First-principles data

DFT-HSE06 run on mercury magnesium sulfide (Hg2Mg5S7) (space group I-4m2) finished: lowest optical phonon at the zone centre (negative if imaginary) = 25.73 cm⁻¹
PBEsol+D3(BJ)-ATM run on intermetallic YPd2Al3 (space group P6/mmm) finished: lowest optical phonon at the zone centre (negative if imaginary) = 107.7 cm⁻¹